Relaxed structures from a DFT study of K on Al's site in Ga3AlAs4 (P-43m)

They can include metastable forms and reference structures, such as a clean host or a free molecule. Learned potentials proposed many of the starting structures, and made any amorphous part.

A periodic cell (Al5As24Ga18K, charge +1, net moment 3 μB), relaxed in DD-RSH-CAM:
48
Lattice="-5.6712 -5.6712 5.6712 -5.6712 5.6712 5.6712 -5.6712 0 -11.3425" pbc="T T T"
K -6.204 0.483 -10.804
As -7.091 1.39 -7.134
Ga -8.375 -2.788 -5.752
Ga -8.563 2.87 -5.787
Al -5.651 0.015 -5.738
As -7.011 -1.38 -4.285
As -9.876 1.381 -4.317
As -9.507 -3.935 -3.934
Ga -2.89 -0.099 -2.969
Ga -8.479 -0.014 -2.876
Ga -5.658 2.811 -2.878
Ga -11.338 -2.762 -2.77
Ga -14.242 -0.125 -2.757
Ga -11.242 2.692 -2.79
As -7.071 1.408 -1.464
As -9.9 -1.36 -1.386
As -4.248 -1.426 -1.427
As -12.743 1.314 -1.414
As -9.911 4.229 -1.43
Al -5.658 0.026 -0.055
Ga -8.483 -2.831 -0.033
Ga -8.486 2.799 -0.027
Al -11.329 -0.009 0.057
As -9.93 -4.253 1.335
As -7.065 -1.38 1.344
As -12.747 -1.484 1.361
As -9.902 1.412 1.413
As -4.245 1.391 1.391
As -7.051 4.186 1.392
Ga -5.594 -2.793 2.706
Ga -8.478 -0.011 2.809
Ga -11.319 2.827 2.813
Ga -14.063 -0.102 2.873
Ga -2.936 -0.04 2.901
Ga -5.577 2.872 2.877
As -7.407 -3.949 3.83
As -9.97 -1.376 4.206
As -7.036 1.385 4.206
As -4.322 -1.456 4.318
As -12.716 1.418 4.262
As -4.409 4.361 4.393
Ga -8.587 -2.769 5.65
Ga -8.563 2.694 5.571
Al -11.372 -0.023 5.675
Al -5.713 -0.006 5.705
As -7.105 -1.438 7.09
As -9.918 1.31 7.087
As -7.431 3.788 7.423

A periodic cell (Al5As24Ga18K, net moment 2 μB), relaxed in DD-RSH-CAM with forces of up to 0.13 eV/Å left:
48
Lattice="-5.6712 -5.6712 5.6712 -5.6712 5.6712 5.6712 -5.6712 0 -11.3425" pbc="T T T"
Ga -8.544 0.008 -8.383
As -7.019 1.424 -7.111
As -9.932 -1.425 -6.98
As -9.971 4.307 -6.973
Al -5.664 -0.024 -5.721
Ga -8.489 2.856 -5.746
Ga -8.489 -2.889 -5.578
Al -11.361 0.006 -5.626
As -9.957 -4.329 -4.323
As -7.025 -1.414 -4.258
As -9.854 1.393 -4.286
As -12.717 -1.425 -4.217
As -13.108 3.737 -3.749
Ga -2.875 -0.023 -2.973
Ga -11.207 -2.866 -2.871
Ga -8.465 -0.021 -2.846
Ga -14.177 -0.108 -2.747
Ga -11.179 2.692 -2.708
As -7.056 1.435 -1.453
As -7.071 -4.228 -1.42
As -9.92 -1.372 -1.405
As -4.179 -1.414 -1.404
As -12.753 1.357 -1.351
As -9.848 4.268 -1.412
Al -5.636 0.034 -0.075
Ga -8.486 -2.797 -0.034
K -0.929 0.026 0.007
Ga -8.465 2.828 0.005
Al -11.329 -0.024 0.056
As -9.955 -4.232 1.326
As -7.046 -1.343 1.348
As -12.767 -1.424 1.417
As -9.893 1.417 1.418
As -4.2 1.366 1.372
As -7.022 4.207 1.433
Ga -5.531 -2.72 2.729
Ga -11.329 -2.816 2.803
Ga -8.464 0.02 2.834
Ga -14.176 0.067 2.787
Ga -11.292 2.838 2.839
Ga -5.497 2.859 2.868
As -7.483 -3.737 3.741
As -9.975 -1.337 4.237
As -7.005 1.422 4.224
Ga -8.566 -2.7 5.699
Al -11.402 0.018 5.675
Ga -8.53 2.688 5.659
As -9.93 1.306 7.12

A periodic cell (Al5As24Ga18K, charge -2), relaxed in DD-RSH-CAM:
48
Lattice="-5.6712 -5.6712 5.6712 -5.6712 5.6712 5.6712 -5.6712 0 -11.3425" pbc="T T T"
As -7.112 1.34 -7.185
Al -5.619 0.059 -5.764
Ga -8.563 2.774 -5.807
Ga -8.461 -2.759 -5.701
K -10.899 -5.115 -5.188
As -6.998 -1.308 -4.323
As -9.958 1.398 -4.284
As -9.18 -3.516 -3.505
Ga -8.539 -0.024 -2.876
Ga -2.882 -0.004 -2.9
Ga -11.477 2.766 -2.876
Ga -5.706 2.825 -2.888
Ga -11.377 -2.762 -2.79
Ga -5.729 -2.815 -2.821
As -7.112 1.403 -1.46
As -9.98 4.189 -1.47
As -4.268 -1.435 -1.431
As -12.822 1.339 -1.396
As -9.993 -1.304 -1.337
Ga -8.503 -2.801 -0.054
Al -5.673 0.008 -0.059
Ga -8.543 2.808 -0.032
Al -11.396 0.056 0.087
As -9.927 -4.226 1.342
As -12.819 -1.468 1.357
As -7.088 -1.376 1.355
As -4.249 1.367 1.352
As -7.12 4.194 1.403
As -9.957 1.441 1.458
Ga -2.865 -0.15 2.747
Ga -5.776 -2.878 2.793
Ga -8.53 -0.026 2.825
Ga -5.653 2.767 2.797
Ga -14.136 -0.051 2.887
As -7.157 -4.309 4.145
As -4.328 -1.453 4.23
As -9.987 -1.421 4.234
As -7.111 1.381 4.237
As -4.347 4.184 4.233
As -12.697 1.36 4.34
Ga -8.522 -2.897 5.542
Al -11.328 -0.048 5.743
Al -5.694 -0.025 5.653
Ga -8.553 2.768 5.689
As -7.111 -1.458 7.013
As -7.123 4.162 7.013
As -9.941 1.349 7.128
Ga -8.555 -0.154 8.519

A periodic cell (Al5As24Ga18K, charge -1, net moment 1 μB), relaxed in DD-RSH-CAM:
48
Lattice="-5.6712 -5.6712 5.6712 -5.6712 5.6712 5.6712 -5.6712 0 -11.3425" pbc="T T T"
As -7.114 1.326 -7.172
Al -5.633 0.037 -5.752
Ga -8.57 2.777 -5.807
Ga -8.407 -2.732 -5.738
K -10.956 -5.196 -5.247
As -7.011 -1.33 -4.281
As -9.963 1.405 -4.289
As -9.313 -3.646 -3.634
Ga -8.538 0.013 -2.876
Ga -2.879 -0.002 -2.898
Ga -11.477 2.766 -2.88
Ga -5.702 2.829 -2.878
Ga -5.674 -2.822 -2.835
Ga -11.417 -2.727 -2.739
As -7.108 1.408 -1.458
As -9.987 4.193 -1.47
As -4.25 -1.441 -1.435
As -12.813 1.318 -1.404
As -9.951 -1.323 -1.349
Al -5.672 -0.006 -0.074
Ga -8.509 -2.806 -0.005
Ga -8.539 2.812 -0.036
Al -11.387 0.029 0.073
As -4.256 1.354 1.344
As -9.951 -4.242 1.35
As -12.818 -1.471 1.355
As -7.082 -1.369 1.359
As -9.943 1.42 1.431
As -7.13 4.198 1.398
Ga -5.773 -2.877 2.791
Ga -2.88 -0.148 2.751
Ga -8.524 -0.027 2.828
Ga -5.66 2.758 2.777
Ga -14.094 -0.08 2.926
As -7.181 -4.274 4.136
As -4.332 -1.459 4.246
As -9.996 -1.404 4.231
As -7.111 1.384 4.231
As -4.331 4.163 4.199
As -12.713 1.418 4.316
Ga -8.544 -2.887 5.548
Al -11.363 -0.044 5.719
Al -5.699 -0.019 5.652
Ga -8.56 2.749 5.686
As -7.109 -1.459 7.01
As -7.157 4.139 7.036
As -9.97 1.343 7.111
Ga -8.568 -0.145 8.499

A periodic cell (Al5As24Ga18K, charge +4), relaxed in DD-RSH-CAM:
48
Lattice="-5.6712 -5.6712 5.6712 -5.6712 5.6712 5.6712 -5.6712 0 -11.3425" pbc="T T T"
Ga -8.555 -0.163 -8.211
As -6.954 1.338 -7.023
As -10.002 4.309 -6.908
Ga -8.459 2.848 -5.784
Ga -8.494 -2.746 -5.722
Al -5.478 0.014 -5.545
As -9.774 1.327 -4.35
As -6.967 -1.42 -4.276
As -9.592 -4.038 -3.976
As -13.036 3.49 -3.512
Ga -8.382 -0.026 -2.89
Ga -10.809 2.898 -2.893
Ga -11.405 -2.819 -2.846
Ga -2.699 -0.548 -2.771
As -12.979 1.581 -1.737
As -7.166 -4.135 -1.463
As -9.932 -1.333 -1.513
As -6.972 1.448 -1.543
As -4.248 -1.57 -1.264
As -9.716 4.301 -1.289
Al -11.311 0.192 -0.198
Al -5.57 0.111 -0.068
Ga -8.488 -2.651 -0.05
Ga -8.384 2.697 -0.017
K -0.887 0.276 0.339
As -12.681 -1.329 1.188
As -7.059 -1.214 1.292
As -9.916 1.423 1.353
As -6.92 4.049 1.355
As -4.093 1.292 1.473
As -9.652 -4.035 1.626
Ga -5.783 -2.755 2.661
Ga -11.344 -2.654 2.772
Ga -14.038 -0.128 2.794
Ga -8.509 0.041 2.812
Ga -11.288 2.8 2.819
Ga -5.492 2.781 2.931
As -7.85 -3.954 3.492
As -10.041 -1.232 4.238
As -7.074 1.425 4.239
As -4.512 -1.489 4.38
Ga -8.738 -2.757 5.591
Al -11.524 0.042 5.638
Al -5.783 0.044 5.743
Ga -8.559 2.558 5.79
As -7.166 -1.483 7.022
As -10.115 1.281 7.13
Ga -8.691 -0.175 8.487

A periodic cell (Al5As24Ga18K, charge +3, net moment 1 μB), relaxed in DD-RSH-CAM:
48
Lattice="-5.6712 -5.6712 5.6712 -5.6712 5.6712 5.6712 -5.6712 0 -11.3425" pbc="T T T"
Ga -8.543 -0.145 -8.204
As -6.943 1.359 -7.023
As -10.03 4.336 -6.863
Ga -8.46 2.861 -5.791
Ga -8.511 -2.766 -5.705
Al -5.488 -0.005 -5.56
As -9.762 1.329 -4.351
As -6.965 -1.443 -4.28
As -9.75 -4.158 -4.159
As -13.026 3.489 -3.499
Ga -11.377 -2.839 -2.882
Ga -8.381 -0.04 -2.893
Ga -10.8 2.895 -2.886
Ga -2.701 -0.534 -2.786
As -12.963 1.593 -1.727
As -9.949 -1.346 -1.528
As -6.972 1.442 -1.549
As -7.132 -4.175 -1.42
As -4.237 -1.563 -1.26
As -9.696 4.317 -1.309
Al -11.293 0.162 -0.169
Ga -8.479 -2.652 -0.072
Al -5.564 0.118 -0.065
Ga -8.38 2.712 -0.026
K -0.998 0.194 0.284
As -12.72 -1.303 1.214
As -7.056 -1.216 1.284
As -9.904 1.432 1.362
As -6.908 4.045 1.361
As -4.097 1.307 1.477
As -9.659 -4.02 1.62
Ga -5.772 -2.747 2.661
Ga -11.356 -2.637 2.768
Ga -14.053 -0.014 2.798
Ga -8.491 0.046 2.815
Ga -11.294 2.783 2.841
Ga -5.46 2.805 2.952
As -7.851 -3.939 3.484
As -10.035 -1.229 4.24
As -7.053 1.429 4.246
As -4.491 -1.477 4.373
Ga -8.73 -2.747 5.595
Al -11.489 0.053 5.67
Al -5.775 0.031 5.753
Ga -8.551 2.553 5.796
As -7.17 -1.478 7.042
As -10.087 1.28 7.163
Ga -8.683 -0.188 8.523

A periodic cell (Al5As24Ga18K), relaxed in DD-RSH-CAM:
48
Lattice="-5.6712 -5.6712 5.6712 -5.6712 5.6712 5.6712 -5.6712 0 -11.3425" pbc="T T T"
Ga -8.525 -0.003 -8.392
As -7.024 1.428 -7.1
As -9.928 -1.425 -6.981
As -9.977 4.319 -6.974
Al -5.678 -0.033 -5.712
Ga -8.495 2.863 -5.736
Ga -8.499 -2.898 -5.571
Al -11.362 0.008 -5.622
As -9.981 -4.355 -4.338
As -9.863 1.392 -4.281
As -12.715 -1.428 -4.215
As -7.035 -1.424 -4.248
As -13.065 3.775 -3.782
Ga -2.865 -0.024 -2.975
Ga -11.204 -2.878 -2.873
Ga -8.463 -0.014 -2.844
Ga -14.177 -0.101 -2.748
Ga -11.189 2.697 -2.705
As -7.084 -4.229 -1.431
As -9.912 -1.381 -1.411
As -4.178 -1.407 -1.401
As -7.048 1.424 -1.438
As -9.859 4.27 -1.401
As -12.756 1.351 -1.337
Al -5.619 0.039 -0.052
Ga -8.487 -2.804 -0.031
K -1.039 0.032 -0.03
Ga -8.465 2.826 0.003
Al -11.324 -0.035 0.053
As -9.954 -4.238 1.336
As -7.046 -1.354 1.349
As -12.759 -1.429 1.428
As -9.893 1.416 1.415
As -4.181 1.384 1.383
As -7.019 4.21 1.423
Ga -5.518 -2.738 2.736
Ga -11.324 -2.818 2.817
Ga -8.458 0.023 2.829
Ga -14.187 0.061 2.781
Ga -11.291 2.836 2.845
Ga -5.501 2.864 2.869
As -7.474 -3.739 3.729
As -9.964 -1.326 4.24
As -7.004 1.421 4.226
Ga -8.554 -2.694 5.684
Al -11.406 0.025 5.665
Ga -8.51 2.707 5.661
As -9.912 1.316 7.101

A periodic cell (Al5As24Ga18K, charge +1, net moment 1 μB), relaxed in DD-RSH-CAM:
48
Lattice="-5.6712 -5.6712 5.6712 -5.6712 5.6712 5.6712 -5.6712 0 -11.3425" pbc="T T T"
Ga -8.559 -0.085 -8.234
As -6.984 1.413 -7.134
As -10.066 -1.413 -6.915
As -10.039 4.295 -6.913
Ga -8.439 2.878 -5.806
Al -5.639 -0.015 -5.714
Ga -8.594 -2.827 -5.539
As -10.024 -4.355 -4.374
As -9.744 1.33 -4.358
As -6.986 -1.447 -4.275
As -12.797 -1.401 -4.177
As -13.067 3.415 -3.413
Ga -11.23 -2.85 -2.921
Ga -2.834 -0.053 -2.918
Ga -8.375 -0.034 -2.859
Ga -10.793 2.897 -2.909
As -12.989 1.62 -1.621
As -7.081 -4.185 -1.454
As -9.908 -1.356 -1.48
As -6.995 1.469 -1.5
As -9.709 4.345 -1.362
As -4.131 -1.436 -1.323
Al -11.277 0.132 -0.135
Al -5.607 0.061 -0.068
Ga -8.504 -2.779 -0.034
Ga -8.39 2.807 0.008
K -1.115 -0.21 0.257
As -12.727 -1.293 1.269
As -7.064 -1.315 1.319
As -9.914 -4.249 1.351
As -4.147 1.312 1.442
As -9.89 1.442 1.375
As -7 4.19 1.443
Ga -11.309 -2.742 2.714
Ga -5.605 -2.696 2.725
Ga -14.144 0.133 2.721
Ga -8.487 0.011 2.818
Ga -11.242 2.849 2.858
Ga -5.499 2.83 2.891
As -7.374 -3.86 3.88
As -9.964 -1.355 4.234
As -7.054 1.428 4.23
Al -11.465 -0.014 5.614
Ga -8.565 -2.74 5.715
Al -5.783 0.045 5.761
Ga -8.559 2.57 5.767
As -10.081 1.275 7.109
Ga -8.679 -0.125 8.565

A periodic cell (Al5As24Ga18K, charge +2), relaxed in HSE06:
48
Lattice="-5.6712 -5.6712 5.6712 -5.6712 5.6712 5.6712 -5.6712 0 -11.3425" pbc="T T T"
Ga -8.625 -0.095 -8.261
As -7.039 1.377 -7.14
As -10.038 4.314 -6.91
Ga -8.467 2.866 -5.813
Ga -8.511 -2.742 -5.667
Al -5.617 0.006 -5.728
As -9.756 1.325 -4.361
As -6.969 -1.425 -4.292
As -9.733 -4.11 -4.105
As -13.076 3.42 -3.444
Ga -11.383 -2.79 -2.86
Ga -2.846 -0.079 -2.918
Ga -8.381 -0.035 -2.879
Ga -10.812 2.896 -2.944
As -12.986 1.597 -1.668
As -7.063 -4.194 -1.45
As -9.902 -1.372 -1.496
As -7.009 1.45 -1.507
As -9.733 4.296 -1.362
As -4.153 -1.441 -1.337
Al -5.623 0.049 -0.063
Al -11.26 0.121 -0.128
Ga -8.508 -2.801 -0.045
Ga -8.386 2.783 0.009
K -0.928 -0.009 0.469
As -12.703 -1.352 1.242
As -9.897 -4.257 1.35
As -7.089 -1.332 1.313
As -4.185 1.334 1.448
As -9.886 1.44 1.378
As -7.017 4.187 1.436
Ga -11.301 -2.783 2.717
Ga -5.657 -2.735 2.705
Ga -14.028 -0.026 2.801
Ga -8.495 -0.002 2.811
Ga -11.247 2.844 2.842
Ga -5.543 2.85 2.909
As -7.391 -3.908 3.889
As -9.972 -1.372 4.211
As -7.073 1.421 4.223
As -4.441 -1.434 4.392
Al -11.448 -0.032 5.621
Ga -8.602 -2.762 5.69
Al -5.787 0.047 5.747
Ga -8.561 2.594 5.741
As -7.172 -1.395 7.123
As -10.077 1.295 7.088
Ga -8.713 -0.121 8.538

A periodic cell (Al5As24Ga18K, charge +1, net moment 1 μB), relaxed in HSE06:
48
Lattice="-5.6712 -5.6712 5.6712 -5.6712 5.6712 5.6712 -5.6712 0 -11.3425" pbc="T T T"
Ga -8.559 -0.08 -8.238
As -6.987 1.409 -7.128
As -10.06 -1.414 -6.927
As -10.022 4.276 -6.935
Ga -8.434 2.873 -5.801
Al -5.633 -0.015 -5.712
Ga -8.597 -2.821 -5.539
As -10.011 -4.337 -4.35
As -6.992 -1.442 -4.276
As -9.741 1.335 -4.347
As -12.795 -1.401 -4.183
As -13.059 3.414 -3.412
Ga -11.238 -2.845 -2.909
Ga -8.375 -0.034 -2.856
Ga -2.837 -0.05 -2.919
Ga -10.793 2.903 -2.914
As -13.004 1.619 -1.622
As -7.074 -4.187 -1.454
As -9.903 -1.356 -1.477
As -7 1.471 -1.5
As -9.708 4.34 -1.368
As -4.14 -1.441 -1.334
Al -11.277 0.129 -0.128
Al -5.613 0.056 -0.068
Ga -8.499 -2.782 -0.039
Ga -8.391 2.809 0.006
K -1.101 -0.212 0.255
As -12.728 -1.302 1.277
As -7.071 -1.319 1.323
As -9.909 -4.242 1.352
As -4.155 1.315 1.44
As -9.884 1.447 1.377
As -7.008 4.192 1.441
Ga -11.307 -2.745 2.72
Ga -5.615 -2.698 2.728
Ga -14.136 0.132 2.727
Ga -8.488 0.011 2.818
Ga -11.249 2.846 2.849
Ga -5.512 2.825 2.886
As -7.38 -3.861 3.883
As -9.96 -1.358 4.231
As -7.06 1.424 4.235
Al -11.46 -0.015 5.617
Ga -8.566 -2.74 5.717
Al -5.773 0.044 5.759
Ga -8.563 2.573 5.766
As -10.081 1.286 7.111
Ga -8.679 -0.124 8.553

A periodic cell (Al5As24Ga18K, charge +1, net moment 1 μB), relaxed in HSE06:
48
Lattice="-5.6712 -5.6712 5.6712 -5.6712 5.6712 5.6712 -5.6712 0 -11.3425" pbc="T T T"
As -7.086 1.387 -7.121
Ga -8.55 2.86 -5.769
Ga -8.374 -2.786 -5.743
Al -5.648 0.003 -5.726
As -7.018 -1.39 -4.272
As -9.88 1.376 -4.307
As -9.54 -3.983 -3.965
As -13.099 3.795 -3.898
Ga -2.886 -0.1 -2.96
Ga -8.483 -0.016 -2.871
Ga -5.659 2.81 -2.877
Ga -11.348 -2.784 -2.783
Ga -14.234 -0.113 -2.759
Ga -11.238 2.69 -2.782
As -7.073 1.413 -1.464
As -9.905 -1.375 -1.401
As -4.244 -1.435 -1.429
As -12.741 1.321 -1.402
As -9.905 4.222 -1.425
Al -5.66 0.022 -0.061
Ga -8.49 -2.822 -0.031
Ga -8.482 2.797 -0.018
Al -11.322 -0.017 0.053
K -0.561 0.446 0.434
As -9.926 -4.252 1.34
As -7.066 -1.375 1.349
As -12.746 -1.478 1.374
As -9.898 1.41 1.416
As -4.247 1.389 1.386
As -7.052 4.189 1.397
Ga -5.595 -2.788 2.709
Ga -8.482 -0.008 2.815
Ga -11.316 2.821 2.814
Ga -14.058 -0.104 2.889
Ga -2.929 -0.025 2.904
Ga -5.578 2.86 2.871
As -7.454 -3.901 3.804
As -9.983 -1.368 4.212
As -7.043 1.387 4.21
As -4.311 -1.45 4.313
As -12.729 1.433 4.261
As -4.372 4.324 4.367
Ga -8.549 2.708 5.583
Ga -8.606 -2.751 5.661
Al -11.383 -0.005 5.675
Al -5.713 -0.011 5.706
As -7.109 -1.44 7.096
As -9.918 1.324 7.088

A periodic cell (Al5As24Ga18K, charge +2), relaxed in DD-RSH-CAM:
48
Lattice="-5.6712 -5.6712 5.6712 -5.6712 5.6712 5.6712 -5.6712 0 -11.3425" pbc="T T T"
Ga -8.632 -0.105 -8.259
As -7.041 1.377 -7.145
As -10.065 4.332 -6.89
Ga -8.477 2.87 -5.816
Ga -8.502 -2.743 -5.668
Al -5.62 0.013 -5.729
As -9.759 1.315 -4.369
As -6.959 -1.422 -4.294
As -9.73 -4.121 -4.122
As -13.083 3.425 -3.453
Ga -11.37 -2.793 -2.867
Ga -2.839 -0.089 -2.913
Ga -8.38 -0.039 -2.88
Ga -10.81 2.895 -2.945
As -12.975 1.596 -1.677
As -9.906 -1.367 -1.491
As -7.005 1.449 -1.511
As -7.061 -4.195 -1.449
As -9.738 4.303 -1.358
As -4.15 -1.439 -1.329
Al -11.271 0.133 -0.142
Al -5.623 0.051 -0.065
Ga -8.508 -2.801 -0.043
Ga -8.387 2.779 0.005
K -0.9 0.038 0.531
As -12.702 -1.344 1.227
As -7.085 -1.331 1.31
As -9.895 -4.262 1.351
As -4.184 1.328 1.447
As -9.894 1.435 1.372
As -7.013 4.181 1.432
Ga -11.303 -2.779 2.708
Ga -5.652 -2.739 2.706
Ga -14.031 -0.025 2.795
Ga -8.497 -0.004 2.808
Ga -11.241 2.846 2.846
Ga -5.542 2.849 2.908
As -7.374 -3.929 3.9
As -9.973 -1.373 4.211
As -7.073 1.421 4.218
As -4.451 -1.437 4.406
Al -11.45 -0.037 5.617
Ga -8.598 -2.768 5.686
Al -5.799 0.048 5.749
Ga -8.557 2.597 5.74
As -7.175 -1.394 7.127
As -10.079 1.288 7.081
Ga -8.721 -0.121 8.547

A periodic cell (Al5As24Ga18K, charge +1, net moment 1 μB), relaxed in DD-RSH-CAM:
48
Lattice="-5.6712 -5.6712 5.6712 -5.6712 5.6712 5.6712 -5.6712 0 -11.3425" pbc="T T T"
As -7.09 1.393 -7.132
Ga -8.555 2.863 -5.772
Ga -8.38 -2.797 -5.743
Al -5.656 0.014 -5.734
As -7.01 -1.391 -4.282
As -9.88 1.374 -4.312
As -9.54 -3.979 -3.961
As -13.091 3.801 -3.907
Ga -2.885 -0.103 -2.962
Ga -8.476 -0.017 -2.878
Ga -5.656 2.807 -2.877
Ga -11.332 -2.777 -2.779
Ga -14.238 -0.117 -2.758
Ga -11.236 2.689 -2.787
As -7.068 1.404 -1.463
As -9.901 -1.365 -1.395
As -4.245 -1.428 -1.421
As -12.739 1.315 -1.406
As -9.914 4.23 -1.424
Al -5.656 0.028 -0.052
Ga -8.487 -2.828 -0.032
Ga -8.485 2.798 -0.026
Al -11.324 -0.013 0.056
K -0.582 0.476 0.469
As -9.928 -4.258 1.337
As -7.064 -1.378 1.341
As -12.741 -1.482 1.368
As -9.897 1.408 1.412
As -4.24 1.393 1.394
As -7.053 4.187 1.394
Ga -5.589 -2.792 2.707
Ga -8.478 -0.012 2.813
Ga -11.313 2.821 2.814
Ga -14.066 -0.106 2.876
Ga -2.937 -0.036 2.909
Ga -5.577 2.867 2.877
As -7.439 -3.912 3.811
As -9.984 -1.363 4.21
As -7.039 1.385 4.211
As -4.324 -1.458 4.324
As -12.725 1.423 4.259
As -4.39 4.347 4.39
Ga -8.55 2.704 5.581
Ga -8.603 -2.751 5.654
Al -11.383 -0.011 5.677
Al -5.718 -0.01 5.711
As -7.106 -1.443 7.096
As -9.917 1.317 7.084
